Simulation summary

r2SCAN+rVV10 run on GaN(10-10), with one NH2 on each top Ga and one H on each top N, etch step *Ga + *NH + HCl(g) + H2O(g) → *Ga-Cl + *NH-H + H2O(g) (HCl splitting its H-Cl bond over Ga and NH, with H2O as the proton's relay), 0.99 nm² cell finished: d(Ga–Cl) of the new bond in the product = 2.45 Å, d(N–H) of the new bond in the product = 1.02 Å